Simulation summary

La12Cu5AlSi3Te3S25 (space group P1, triclinic) by rev-vdW-DF2 -> formation energy per atom -1.62 eV atom⁻¹
VSi19CN29H10 (space group P1) by r2SCAN -> formation energy per atom -1.00 eV atom⁻¹
V2GaSn (space group P4/nmm) by r2SCAN -> formation energy per atom -0.06 eV atom⁻¹
Co2SiO4 (space group Fd-3m) by r²SCAN+U -> formation energy per atom -2.05 eV atom⁻¹; vs experiment: Co2SiO4 (olivine, Pnma): formation enthalpy = -1412 kJ/mol (298.15 K)
Cr3OsO6F2 (space group P2) by r²SCAN+rVV10 -> formation energy per atom -2.20 eV atom⁻¹
SrNb (space group Pbcm) by r2SCAN -> formation energy per atom 0.12 eV atom⁻¹
Mn3Sn (space group Pmmn) by r²SCAN+rVV10 -> formation energy per atom -0.07 eV atom⁻¹
MgNi2CoO6 (magnesium nickel cobalt oxide) (space group R3, rhombohedral) by r²SCAN+U -> formation energy per atom -1.36 eV atom⁻¹
Ti2SnO6 (titanium tin oxide) (space group Pbcn, orthorhombic) by r²SCAN+rVV10 -> formation energy per atom -2.89 eV atom⁻¹
Ca3Ag4Si3 (calcium silver silicide) (space group P4/mmm, tetragonal) by r2SCAN -> formation energy per atom -0.14 eV atom⁻¹
W-Fe-Co-Ga compound WFe2Co9Ga4 (space group P4/mmm, tetragonal) by r2SCAN -> formation energy per atom -0.13 eV atom⁻¹
CuCoAuSe3 (copper cobalt gold selenide) (space group Pca2_1, orthorhombic) by r²SCAN+rVV10 -> formation energy per atom -0.21 eV atom⁻¹